Computed values

Si(100)-(2×1), with one H on each dimer atom, reaction [C4H9O3P]H* + HfCl4 → [C4H9O3P]HfCl3* + HCl at a full inhibitor layer of butylphosphonic acid (bound by BuPO3H2 + H* → PC4H10O3* + H2; 5.1 per nm²), less one molecule per cell,, 1.18 nm² cell, gas at 10 Pa by transition-state theory on r²SCAN+rVV10 (remark: not checked against measurements; from a constrained structure, not a true saddle; the products lie above the transition state; with estimated vibrations) => Arrhenius activation energy of the reaction from the adsorbed state (250 °C) 1.09 eV, log10 of the prefactor of the reaction from the adsorbed state in s⁻¹ (250 °C) 13.1, log10 of the rate constant of the reaction from the adsorbed state in s⁻¹ (250 °C) 2.6, log10 of the reaction probability per collision (250 °C) -5.5
O in the Σ = 5 (210) symmetric tilt boundary of fcc Rh, tilt axis [001], interstitial solute, N/A = 3.1 nm⁻² by r²SCAN => shortest O-Rh distance 1.98 Å, Bader charge of the O solute -0.88 e, expansion normal to the boundary, relative to the clean one 0.14 Å